Relaxed structures from a DFT study of the aqueous cleavage of the Si-Si bond of Si(OH)3-SiH3 (a cluster model of silicon) by HF2⁻; 6 further explicit waters

They can include metastable forms and fragments. Learned potentials proposed many of the starting structures.

An intermediate (2 F, 19 H, 9 O and 2 Si atoms, charge -1, singlet), relaxed in B3LYP-D4 in a continuum of water:
32
pbc="F F F"
O -0.903 -2.58 -1.646
Si 0.424 -1.761 -1.005
O 0.743 -0.216 -1.679
O -0.545 -1.068 0.282
Si 1.954 -2.723 0.503
F 1.464 -2.461 -2.28
F -2.68 0.715 -0.338
O -1.572 -2.763 2.167
O -1.554 2.323 1.686
O 0.625 0.649 2.048
O -1.168 1.641 -1.89
O 1.982 1.819 -0.135
O -0.211 3.596 -0.306
H -0.682 -3.095 -2.436
H 1.279 -0.273 -2.486
H -1.329 -0.546 0.02
H 3.315 -2.145 0.302
H 2.092 -4.19 0.263
H 1.639 -2.561 1.951
H -2.005 1.164 -1.094
H -1.184 -2.158 1.486
H -0.874 -2.856 2.832
H -0.731 3.293 0.485
H -2.084 1.764 1.082
H 0.216 -0.041 1.468
H -0.787 1.744 1.925
H -0.805 2.446 -1.43
H -0.425 0.973 -1.878
H 1.227 1.112 1.424
H 1.608 1.099 -0.687
H 1.338 2.551 -0.235
H -0.369 4.547 -0.4
